DFT results

[DD-RSH-CAM] Al7BN8 [Cm], interstitial ruthenium atom, alloy with an ordered atomic arrangement: nearest-neighbor Ru-N distance (charge state +4) = 2.01 Å, nearest-neighbor Ru-N distance (charge state +3) = 1.99 Å, nearest-neighbor Ru-N distance (charge state +2) = 2.10 Å, nearest-neighbor Ru-B distance (charge state 0) = 1.80 Å, nearest-neighbor Ru-B distance (charge state -1) = 1.83 Å, nearest-neighbor Ru-B distance (charge state -2) = 1.85 Å